Computed values

Task: estimate the MACE-MPA-0 (machine-learned potential) result for Al$_{8}$C$_{4}$S$_{3}$O (R3m).
Answer: elastic tensor component C$_{44}$ 34.61 GPa, maximum phonon frequency at Γ (simulation cell) 692.5 cm^-1, energy of mixing ΔE$_{mix}$ (reference states: Al$_{2}$CO and Al$_{2}$CS, both in space group R3m) -6.582 meV/atom, Hill-averaged Poisson ratio 0.266, polycrystalline longitudinal sound velocity 7.743 km s⁻¹ and isotropic aggregate V$_{S}$ 4.372 km s⁻¹

Q: What does MACE-MPA-0+D3(BJ) (machine-learned potential) give for ScBi2AlO6 (R3)?
A: The elastic tensor component C$_{44}$ is 52.89 GPa, the Hill-averaged Poisson ratio is 0.277, the polycrystalline longitudinal sound velocity is 4.953 km s⁻¹, the isotropic aggregate V$_{S}$ is 2.752 km s⁻¹ and the elastic Debye temperature θ$_{D}$ is 393.1 K.

Q: What does PET-OMAD-S (machine-learned potential) give for Sc$_{2}$YN$_{3}$ (I4/mmm)?
A: The elastic tensor component C$_{44}$ is 143.0 GPa, the Hill-averaged Poisson ratio is 0.185, the polycrystalline longitudinal sound velocity is 8.700 km s⁻¹, the isotropic aggregate V$_{S}$ is 5.410 km s⁻¹ and the elastic Debye temperature θ$_{D}$ is 769.5 K.

Q: What does PET-MAD-S 1.6 (machine-learned potential) give for ordered W$_{0.25}$Mo$_{0.75}$N (P$\bar{3}$m1)?
A: The elastic tensor component C$_{44}$ is 165.1 GPa.